We ran PBEsol on rescaled r2SCAN geometries (VASP) on Te on Si's site at the I3 (T2) stacking fault on (0001) in Si in P63/mmc (charge 0, relative to its site in the bulk) (remark: not checked against measurements) and found that its E$_{seg}$ (hexagonal stacking, 1.2 Å from the fault midplane) is 0.035 eV and its E$_{seg}$ (cubic stacking, 2.0 Å from the fault midplane) is -0.038 eV.